Formula	Method	Trap depth E<sub>t</sub> for the first electron [eV]	Optical trap depth of the first electron [eV]	Effective U [eV]	E<sub>B</sub> [eV]
complex of one Sn impurity and an adjacent vacancy (CN = 4 vacant site) in polar-phase HfO<sub>2</sub> with Δμ(O) = −3 eV	r²SCAN (Freysoldt)	2.62	4.05	-0.406	0.185